Ni6PtFe in P4/mmm, iridium incorporated on the platinum sublattice, substituted fraction x = 1/4 / PBE / density of states N(E) averaged over approximately EF ± 0.4 eV: 1.213 states/eV per atom / spin polarization near EF: -49.66 % / net μ_spin per cell: 28.58 Bohr magnetons / largest local magnetic moment (spin contribution): 2.892 Bohr magnetons
Nb4Ca2SrBaO12 in I4mm / PBE / density of states N(E) averaged over approximately EF ± 0.4 eV: 0.256 states/eV per atom